Calculated properties

the reaction MoF6* → MoF5* + F* on Mo(321) precovered with 5.4 Al per nm² (1.11 nm² cell) was studied in harmonic transition-state theory on optB88-vdW//rev-vdW-DF2 (remark: the same calculation in rev-vdW-DF2 missed its lab check on clean surfaces' barriers; may be too fast, as any rise to the separated fragments isn't counted), where its log10 k_fwd (s⁻¹) at 200 °C equals 12.8, its log10 k_fwd (s⁻¹) at 300 °C equals 12.8, its log10 k_fwd (s⁻¹) at 400 °C equals 12.8 and its common logarithm of the reaction probability per molecule striking the surface from the gas at 300 °C equals 0.0.

Within a mean-field microkinetic model on RPBE//rev-vdW-DF2 (worse than guessing on published processes), thermal ALD MoSi2 from MoF6 + SiH4 + H2 (in that order) on Mo/Si-terminated tetragonal MoSi2(110) (doses: 10 Pa for 2 s then 100 Pa for 10 s then 100 Pa for 10 s, with 5 s purges) (remark: this model missed its lab check; some by-products' volatility is assumed; saturation is unsure, as dense layers rebuild the surface; self-limited growth; the amount may depend on the film's assumed reach) is found to have a net GPC (Mo, 200 °C) of 2.5 atoms/nm², a net GPC (Si, 200 °C) of 5.0 atoms/nm², a net GPC (Mo, 300 °C) of 3.5 atoms/nm², a net GPC (Si, 300 °C) of 7.0 atoms/nm², a net GPC (Mo, 400 °C) of 6.2 atoms/nm² and a net GPC (Si, 400 °C) of 12 atoms/nm².

Within PBEsol ΔSCF on r²SCAN+rVV10 geometries, a C atom (in a molecule with no bond to the surface; bonded to 3 H and N; one of 8 alike) of intact adsorbed Zr(NMe2)4 on silylated SiO2 (α-cristobalite, (101) face) with 2.4 –OSi(CH₃)₃ and 2.4 residual OH per nm² (adsorbate coverage of 0.61 per nm²) (remark: not checked against measurements; one of several forms of this termination) is found to have a ΔEB(C 1s) referenced to the mean of 8 C atoms bonded to 3 H and N in gas-phase TDMAZ of -0.82 eV.

Within DD-RSH-CAM, copper incorporated on the molybdenum sublattice in 2H-molybdenum diselenide (P63/mmc) is found to have a shortest Cu–Se separation, defect charge 0 of 2.42 Å, a Cu displacement from the ideal lattice site, charge state 0 of 0.43 Å, a shortest Cu–Se separation, defect charge -1 of 2.42 Å, a Cu displacement from the ideal lattice site, charge state -1 of 0.46 Å, a shortest Cu–Se separation, defect charge -2 of 2.43 Å and a Cu displacement from the ideal lattice site, charge state -2 of 0.39 Å.

Scandium incorporated on the gallium sublattice in zinc-blende gallium antimonide was studied in r²SCAN+rVV10, where its scandium Bader net charge at a total defect charge of 0 equals 1.57 e.

The phosphorus–vacancy complex (P_{C}–Va_{Si}) in 4H-silicon carbide (4H polytype, charge -3, on the Si site with 4 C at 1.88 to 1.89 Å and the C site with 4 Si at 1.89 Å, atom: Si with 3 C at 1.88 to 1.91 Å and 1 P at 2.18 Å, 2.2 Å from the defect) was studied in r²SCAN ΔSCF (remark: such values missed their lab check; the frozen core may make Si's shifts 10 to 20% too large), where its Si 2p binding energy shift with respect to the corresponding site in the pristine bulk equals -1.39 eV, its Si 2p core-level binding energy shift relative to the average over Si sites in the perfect crystal equals -1.37 eV, its initial-state contribution to the Si 2p core-level shift relative to the same site in the perfect crystal equals -1.18 eV and its screening contribution to the Si 2p binding-energy shift with respect to the corresponding site in the pristine crystal equals -0.21 eV.

dangling bond on a germanium atom with two Ge and one O nearest neighbors, in the vicinity of the HfO2/Ge(001) interface (0.4 Å into the Ge from interface 2, the lower (001) face of Ge against HfO2, total charge 0, reaction: Ge-H + H′2 → Ge-H′ + HH′) was studied in r²SCAN+rVV10 + transition-state theory with a kT/h prefactor (remark: one path at one site in one model; an end point may not be fully relaxed; more than one step, with one saddle converged; not checked against measurements), where its decadic logarithm of the ZPVE-corrected rate constant of the reverse reaction in s⁻¹ at 125 °C equals 5.7 and its decadic logarithm of the ZPVE-corrected rate constant of the reverse reaction in s⁻¹ at 400 °C equals 8.9.

gaseous InMe(OMe) (name: methoxo(methyl)indium) was studied in binary-encounter-Bethe (BEB) theory on G0W0 levels//ωB97X-D3(BJ) (remark: not checked against measurements), where its total electron-impact ionization cross section at 50 eV equals 12.3 Å², its total electron-impact ionization cross section at 70 eV equals 13.1 Å², its total electron-impact ionization cross section at 100 eV equals 12.8 Å², its total electron-impact ionization cross section at 200 eV equals 10.5 Å², its total electron-impact ionization cross section at 500 eV equals 6.37 Å² and its total electron-impact ionization cross section at 1000 eV equals 3.93 Å².

An N atom (in C3H8N; bonded to 2 C, and to Al of the surface) of reacted Hf(NEtMe)4 (split into C9H24HfN3 (on Al and N) and C3H8N (on Al)) on bare AlN(10-10) (coverage 0.59 per nm²) was studied in r²SCAN on r²SCAN+rVV10 geometries (remark: other products may be lower), where its ground-state Bader charge of N equals -1.44 e, its atoms-in-molecules (AIM) charge on N with the core vacancy present and its charge counted equals -1.28 e and its adsorbate Bader electron gain in the core-hole state (overstates charge transfer) equals 0.19.

a bilayer of GaSe-type Ga2SSe (Se-Ga-Ga-S from the bottom) on ZrS2 sliding from AbC AbbA to AbC BccB stacking (site order bottom to top, uppercase = anion, coherently strained layers) was studied in r²SCAN+rVV10 (remark: not checked against measurements), where its interlayer binding energy (in AbC AbbA stacking) equals 16.45 meV/Å², its interlayer sliding barrier for sliding away from AbC AbbA stacking equals 18.89 meV per unit cell, its sliding barrier per area out of AbC AbbA stacking equals 1.620 meV/Å^2 and its sliding barrier per unit cell out of AbC BccB stacking equals 7.45 meV per unit cell.

Within r²SCAN+rVV10, one Ar atom in amorphous Na2Si2O5 (at one cell's bottleneck, in a ring of 2 Na, 4 Si and 6 O atoms, centred 2.13 Å from the nearest atom of the undisturbed glass, closest contact Ar to Na 2.53 Å) (remark: a learned potential made the glass; bonds of the glass change) is found to have a hop length of 6.2 Å, a maximum displacement of any glass atom between the initial and final states of the hop of 0.6 Å, a hopping barrier for that one jump from its shallower minimum, using coarser settings of 1.24 eV and a barrier height of that single hop above the lower of its two minima, at coarser numerical settings of 1.35 eV.

Within DFT-r2SCAN, Pt on Si's site at the Frank partial of vacancy type in cubic silicon (Si) (Fd-3m) (Burgers vector 1/3⟨111⟩, line along ⟨110⟩, fault plane (111), core structure: 5/7 ring, with every atom fourfold, one defect per 15.4 Å of line) (remark: this method missed its lab check) is found to have an Eb to the dislocation (q = 0, Eb > 0 attractive) of 1.60 eV and an Eb to the dislocation (q = -1, Eb > 0 attractive) of 1.77 eV.

Cobalt incorporated on the titanium sublattice in rutile (titanium dioxide) (N↑ − N↓ equivalent to 1 μB at q = 0 and 2 μB at q = -1, higher-lying local minimum at q = -1) was studied in DD-r²SCAN + one-dimensional multiphonon theory with HSE06 coupling (remark: the same atoms are lower as another defect; a lower electronic state was found; depends on the cell's size; from an extrapolated curve; such values missed their lab check badly, and real capture can be far faster), where its direct multiphonon electron capture cross-section at room temperature, charge state 0 equals 2.2e-21 cm².

A Ga atom (with a share of the trapped electrons; neighbours O at 1.84, 1.90 and 1.93 Å; nearest metal Ga at 2.64 Å; 1.62 Å from the defect) at an O vacancy (charge 0; the missing O was bonded to 1 In and 3 Ga; nearest metals Ga at 1.6 Å, Ga at 1.7 Å, Ga at 2.3 Å, In at 2.7 Å and Ga at 3.2 Å) in amorphous In-Ga oxide (In:Ga = 1:2) was studied in HSE06 on r²SCAN geometries (remark: such values missed their lab check; a learned potential made the glass), where its ⁷¹Ga C_Q equals -13.7 MHz and its ηQ equals 0.65.

Within DFT-HSE06, silver incorporated on the zinc sublattice in zinc-blende ZnS (remark: a charge may not be stable; a lower state may be missing) is found to have a zero-phonon line (ZPL) for electron capture at q = 0 of 2.71 eV, a Franck–Condon shift for electron capture at charge 0 of 0.23 eV, an average vibrational quantum for electron capture by a centre of charge 0 of 34 meV, a lower-bound estimate of the Huang–Rhys parameter S for electron trapping in charge state 0 of 6.8, a classical barrier for nonradiative electron capture in the 0 charge state of 6.60 eV and a PL peak position for radiative electron capture by the 0 charge state of 2.47 eV.

The reaction O-H* + Al2Cl6 → O-Al2Cl5* + HCl (first ligand exchange) on α-Al2O3(0001) bearing 15.3 bridging OH per nm² (hydroxylated) (slab area 1.37 nm² per cell) was studied in HSE06-D3(BJ)//r²SCAN+rVV10 (remark: not checked against measurements), where its E(separated products) − E(separated reactants) at the best site found equals -2.98 eV.